Calculated properties

ZnNiPtTi [#119], (100) surface plane, 5.7 Å film / r2SCAN+rVV10 / density of states within about 0.2 eV of the Fermi energy: 0.820 states/eV per atom
ZnRh₃W₂ [#123], (110) surface plane, 3.9 Å film / HSEsol / density of states within about 0.2 eV of the Fermi energy: 0.859 states/eV per atom
CuPt₅W₄ [#123] / DFT (LDA) / density of states within about 0.2 eV of the Fermi energy: 0.634 states/eV per atom
Sn₄AuNi₂ [#166], (112̄0) surface plane, 6.3 Å film / HSEsol / density of states within about 0.2 eV of the Fermi energy: 0.448 states/eV per atom
AgAu₃ [#139], (100) surface plane, 6.1 Å film / HISS / density of states within about 0.2 eV of the Fermi energy: 0.214 states/eV per atom
Mg4ScSe5 [I4/mmm], (100) surface, 7.7 Å film / DFT-PBEsol / density of states within about 0.2 eV of the Fermi energy: 0.462 states/eV per atom
ZnHf₂C [#63], (001) surface plane, 8.9 Å film / hybrid DFT (HSE06) / density of states within about 0.2 eV of the Fermi energy: 0.319 states/eV per atom
GaSc₃O [#63], (110) surface plane, 9.5 Å film / hybrid DFT (HSE06) / density of states within about 0.2 eV of the Fermi energy: 0.488 states/eV per atom
Al₃Nb₂ [#12] / MS1 / density of states within about 0.2 eV of the Fermi energy: 0.441 states/eV per atom
La3Pd [Pnma], (100) surface, 7.2 Å film / hybrid DFT (HSE06) / density of states within about 0.2 eV of the Fermi energy: 0.983 states/eV per atom
CrCoPt2 [I4/mmm], (100) surface, 3.7 Å film / PBEsol+SOC (remark: not the ground state) / density of states within about 0.2 eV of the Fermi energy: 1.863 states/eV per atom / largest single-site spin moment (m_max): 3.492 μB / largest orbital moment magnitude on any atom: 0.084 μB
W₂TaTi [#216] / DFT-PBEsol / density of states within about 0.2 eV of the Fermi energy: 1.095 states/eV per atom / average electron speed at the Fermi level: 5.362 10⁵ m/s / modulus of rigidity (Hill average): 82.20 GPa / Hill Young's modulus EH: 220.9 GPa / elastic modulus C11: 351.4 GPa / elastic modulus C12: 177.8 GPa
Al₅Ti₄ [#139], (110) surface plane, 6.1 Å film / hybrid DFT (HSE06) / density of states within about 0.2 eV of the Fermi energy: 0.802 states/eV per atom
Al₄Cr [#87], (100) surface plane, 9.7 Å film / DFT (LDA) / density of states within about 0.2 eV of the Fermi energy: 0.619 states/eV per atom / near-EF spin polarization: -4.37 % / largest single-site spin moment (m_max): 1.548 μB
Au₄Pd₂Ti [#12], (100) surface plane, 9.0 Å film / BLYP / density of states within about 0.2 eV of the Fermi energy: 0.621 states/eV per atom
AuCu5Sn6 [P-31m], (11-20) surface, 7.2 Å film / HISS / density of states within about 0.2 eV of the Fermi energy: 0.408 states/eV per atom
TiSc₂B₆ [#191], (101̄0) surface plane, 18.5 Å film / DFT-PBEsol / density of states within about 0.2 eV of the Fermi energy: 0.313 states/eV per atom
CoFe₂ [#164], (112̄0) surface plane, 7.9 Å film / v2-sregTM / density of states within about 0.2 eV of the Fermi energy: 0.624 states/eV per atom / near-EF spin polarization: -47.17 % / largest single-site spin moment (m_max): 2.841 μB
AgRu₅Y₆ [#71], (001) surface plane, 7.2 Å film / TASK / density of states within about 0.2 eV of the Fermi energy: 1.016 states/eV per atom
Zr2Ni2Sn [P42/mnm], (100) surface, 7.0 Å film / DFT (r2SCAN) / density of states within about 0.2 eV of the Fermi energy: 0.795 states/eV per atom
BiSnAu₂ [#59], (100) surface plane, 11.0 Å film / r2SCAN+SOC (remark: doubtful) / density of states within about 0.2 eV of the Fermi energy: 0.413 states/eV per atom
SnInPd₄Ca₂ [#164], (101̄0) surface plane, 3.9 Å film / hybrid DFT (HSE06) (remark: doubtful) / density of states within about 0.2 eV of the Fermi energy: 0.494 states/eV per atom
GaTi₆C [#148] / DFT (LDA) / density of states within about 0.2 eV of the Fermi energy: 1.053 states/eV per atom
LaTaSi3 [P63/mmc], (11-20) surface, 12.4 Å film / DFT-PBEsol / density of states within about 0.2 eV of the Fermi energy: 0.613 states/eV per atom